At the RPBE level, cadmium impurity at the CSL Σ9 (221)[1-10] symmetric tilt boundary in fcc aluminum (1 solute atom per 0.96 nm²) (remark: the same calculation in r2SCAN missed its lab check) shows a minimum segregation energy over all sites, relative to a substitutional site in bulk Al (negative if bound) of -0.27 eV.